Calculated properties

Ni4Pt3Rh2 (space group No. 12) by DFT (r2SCAN) -> worst-axis resistivity scaling figure of merit ρ0 × λ 10.1 ×10⁻¹⁶ Ω m², spin polarisation of the current 24 %